First-principles data

Calculations on BaCa₂LaCu (space group P4/mmm) with r2SCAN yield a volume per atom of 39.6 Å^3/atom.
Calculations on K₃LaBi₂O₆ (space group P3̄m1) with r2SCAN yield a volume per atom of 20.6 Å^3/atom.
Calculations on Cs₂HgTl₂Te₂ (space group C2/m) with r2SCAN+rVV10 yield a volume per atom of 42.1 Å^3/atom.
Calculations on CrGe2F6 (space group C2/c) with r2SCAN+U+rVV10 yield a volume per atom of 16.4 Å^3/atom.